crystal  symmetry  functional  ΔHf [eV atom⁻¹]
Li2CoSnO4  P2/m  r2SCAN+U  -1.89